DFT results

| compound | case | method | remark | mean static electronic polarizability volume α′ [Å3] |
|---|---|---|---|---|
| gaseous RuH(PF3) | name: hydrido(trifluorophosphine)ruthenium | ωB97M-V without VV10//ωB97X-D3(BJ) | not checked against measurements | 9.00 |
| gaseous Ru(CO)(NH3) | name: ammine(carbonyl)ruthenium | ωB97M-V without VV10//ωB97X-D3(BJ) | not checked against measurements | 10.9 |
| gaseous GeEt4 | name: tetraethylgermane | ωB97M-V without VV10//ωB97X-D3(BJ) | not checked against measurements | 19.4 |
| gaseous AlCl(NH3) | name: amminechloroaluminium | ωB97M-V without VV10//ωB97X-D3(BJ) | not checked against measurements | 11.0 |
| gaseous AlH2(hmds) | name: (bis(trimethylsilyl)amido)dihydridoaluminium | ωB97M-V without VV10//ωB97X-D3(BJ) | not checked against measurements | 23.2 |
| gaseous SiH2(NEt2) | name: (diethylamido)dihydridosilicon | ωB97M-V without VV10//ωB97X-D3(BJ) | not checked against measurements | 14.2 |
| gaseous SnOBr2 | name: dibromooxotin | ωB97M-V without VV10//ωB97X-D3(BJ) | not checked against measurements | 12.8 |
| gaseous TaEt | name: ethyltantalum | ωB97M-V without VV10//ωB97X-D3(BJ) | not checked against measurements | 15.9 |
| gaseous BF2(OH) | name: difluoro(hydroxy)borane | ωB97M-V without VV10//ωB97X-D3(BJ) | not checked against measurements | 2.99 |
| gaseous MoO2Cl2(OMe2) | name: dichloro(dimethyl ether)dioxomolybdenum | ωB97M-V without VV10//ωB97X-D3(BJ) | not checked against measurements | 15.4 |
| gaseous BiH3 | name: bismuth trihydride | ωB97M-V without VV10//ωB97X-D3(BJ) | not checked against measurements | 7.52 |
| gaseous YBr | name: yttrium monobromide | ωB97M-V without VV10//ωB97X-D3(BJ) | not checked against measurements | 20.4 |
| gaseous ZrCl2(NH2)2 | name: diamidodichlorozirconium | ωB97M-V without VV10//ωB97X-D3(BJ) | not checked against measurements | 13.2 |
| gaseous SiEt(OMe)2 | name: ethyldimethoxosilicon | ωB97M-V without VV10//ωB97X-D3(BJ) | not checked against measurements | 13.5 |
| gaseous SiPhF2 | name: difluoro(phenyl)silicon | ωB97M-V without VV10//ωB97X-D3(BJ) | not checked against measurements | 14.6 |
| gaseous BaI2 | name: barium diiodide | ωB97M-V without VV10//ωB97X-D3(BJ) | not checked against measurements | 17.3 |